Q: What does HSE06 give for the H$_\text{i}$ defect in HfO$_{2}$ (Pca2$_{1}$) (charge 0, spin 1/2, about C1 symmetry, nucleus: Hf with 7 O at 2.03 to 2.27 Å, 4.66 Å from the atom with the most spin) (remark: hardly checked against measurements for such a metal; this charge is never the stable one; the electron may be partly the host's own; the orbital term is left out, and may be large; the isotropic part lacks core polarization)?
A: The hafnium-177 hyperfine interaction tensor eigenvalue closest to zero is 19.6 MHz, the ¹⁷⁷Hf principal hyperfine coupling constant (middle by magnitude) is 20.0 MHz and the ¹⁷⁷Hf principal hyperfine coupling constant (largest in magnitude) is 21.8 MHz.